Calculated properties

formula & space group & system & functional & result \\
\hline
BAlP$_2$ & R3m, rhombohedral & - & HSE06@PBE & computed minimum direct energy gap 2.374 eV \\
Ba$_3$HfTi$_2$O$_9$ & Amm2, orthorhombic & uniaxial ε_[001] = +2%, ε$_⊥$ = 0 & GGA-PBE & mean NN distance 2.129 Å; distance from hafnium to the closest atom in its first coordination shell 2.036 Å; longest Hf–neighbour distance in the first coordination sphere 2.206 Å \\
ordered HgSe$_{0.5}$Te$_{0.5}$ & R3m, rhombohedral & (10$\bar{1}$0) plane strained biaxially by +3% & MACE-MPA-0+D3(BJ) (machine-learned potential) & strain energy 9.773 meV/atom; average in-plane stress (tensile positive) 1.610 GPa \\
Sr2VNbO6 & P4/mmm & - & GGA-PBEsol & magnetization M 0.16 μB per atom \\